compound  space group  system  method  result
ordered Sn0.125Si0.875  No. 215  +1.5% strain applied along the [110] axis  PBEsol  lowest zone-center optical phonon frequency (negative if imaginary) 90.68 cm^-1
HfZrSi2O8  No. 119  at 6 gigapascals  MACE-MPA-0 (machine-learned potential)  lowest zone-center optical phonon frequency (negative if imaginary) 130.0 cm^-1
AgBPb  P63/mmc  -  LDA  lowest zone-center optical phonon frequency (negative if imaginary) -227.2 cm^-1
Ta2CSi  No. 166  -  PET-OMat-S (machine-learned potential)  lowest zone-center optical phonon frequency (negative if imaginary) 119.8 cm^-1
MgZn3S4  P3m1  -1.2% uniaxial strain along [0001]  PBEsol  lowest zone-center optical phonon frequency (negative if imaginary) 47.30 cm^-1; direction-averaged optical dielectric constant 5.499; directionally averaged long-wavelength refractive index 2.345; linear birefringence (e-ray index minus o-ray index) -0.017
MgZnO2  P3m1  -1.5% uniaxial strain along [1-100], other dimensions held  PBE  lowest zone-center optical phonon frequency (negative if imaginary) 127.5 cm^-1; direction-averaged optical dielectric constant 3.743
TiTaRuCu  No. 99  -  PBE  lowest zone-center optical phonon frequency (negative if imaginary) 108.3 cm^-1
SnGeO4  Cmmm  -  PBE  lowest zone-center optical phonon frequency (negative if imaginary) 120.7 cm^-1